| formula | symmetry | case | functional | calculated band gap [eV] | experimental value |
|---|---|---|---|---|---|
| tetragonal MgIn2Te4 | I-4, No. 82 | - | DD-r2SCANH with spin-orbit coupling | 2.05 | - |
| Pb2ZnWO6 | C2 | - | HSE06 hybrid DFT | 3.78 | - |
| monoclinic Li2TiO3 | C2/m, No. 12 | - | HSE06 hybrid DFT | 4.81 | - |
| cubic Ni3Cu | Pm-3m, No. 221 | - | r2SCAN meta-GGA | 0.00 | - |
| Tl3TaSe4 | I-43m | - | HSEsol | 2.70 | - |
| tetragonal Ra3Ba2Zr3O11 | P4/mmm, No. 123 | - | r2SCAN meta-GGA | 3.58 | - |
| orthorhombic KAs2BrCl6 | Cmc21, No. 36 | - | HSE06 hybrid DFT | 3.81 | - |
| monoclinic LiAlSeBr2 | Cc, No. 9 | - | DD-RSH-CAM with spin-orbit coupling | 5.96 | - |
| rhombohedral BaSiF6 | R-3m, No. 166 | - | DD-r2SCANH with spin-orbit coupling | 13.82 | - |
| Na3BO3 | P-1 | start: r²SCAN | GW (G0W0@r2SCAN) | 6.52 | - |
| orthorhombic Hf7Ti5Sb4As2 | Amm2, No. 38 | - | r2SCAN meta-GGA | 0.00 | - |
| trigonal RbMn2AlO6 | P-31m, No. 162 | - | HSE06 hybrid DFT | 4.15 | - |
| tetragonal Ta6Os3Cu | P4/mmm, No. 123 | - | DFT (PBE) | 0.00 | - |
| tetragonal Tl3BaCl5 | I4/mmm, No. 139 | - | DD-RSH-CAM with spin-orbit coupling | 4.39 | - |
| monoclinic AgZn2InS4 | Pc, No. 7 | - | r2SCAN meta-GGA | 1.54 | Ag0.5In0.5ZnS2 (alloy): optical gap = 1.95 eV (solid solution of ZnS and AgInS2) |
| tetragonal CsFe2P2 | I4/mmm, No. 139 | - | r2SCAN meta-GGA | 0.00 | - |